DFT results

| formula | space group | theory | ε$_{1}$ at 633 nm | imaginary part of the dielectric constant at a wavelength of 633 nm |
|---|---|---|---|---|
| orthorhombic SnZnNb$_{6}$ | Cmmm, no. 65 | r²SCAN | -0.30 | 32 |